Calculated properties

compound, symmetry, system, theory, result
ordered In0.5Al0.5As0.5Sb0.5 (11-20), R3m, 8.6 Å film, DFT (PBEsol), electron affinity (EA) 4.06 eV
Nb3TiC2Ge2, P3m1, "(11-20) surface, 6.3 Å film", hybrid DFT (HSE06), theoretical electronic band gap 0.00 eV
NbSe2I2, C2/m, -, TASK, theoretical electronic band gap 1.50 eV
Sc4Sb3S, Cmmm, -, DFT (r2SCAN), density of states N(E) averaged over approximately E_F ± 0.4 eV 0.343 states/eV per atom; VRH shear modulus G 46.88 GPa; Young's modulus (Voigt–Reuss–Hill average) 116.5 GPa; Poisson's ratio (Hill) 0.242; longitudinal wave velocity of the polycrystalline aggregate 5.199 km s⁻¹; transverse acoustic velocity v_T in polycrystalline form 3.034 km s⁻¹
CaScSe2, P4/nmm, -, hybrid DFT (HSE06), theoretical electronic band gap 0.00 eV
CdZn4S5, Imm2, "(010) surface, 9.6 Å film", hybrid DFT (HSE06), surface energy γ 0.45 J m-2
Ba2P (110), Fd-3m, 11.6 Å film, DFT (PBEsol), theoretical electronic band gap 0.00 eV
Sc6Te2Se, C2/m, -, hybrid DFT (HSE06), theoretical electronic band gap 0.00 eV